{"formula": "C24H18N6", "sg": "P-1", "case": "at 1 GPa", "xc": "r2SCAN+D3(BJ)", "lowest optical phonon at the zone centre (negative if imaginary) [cm⁻¹]": 53.38}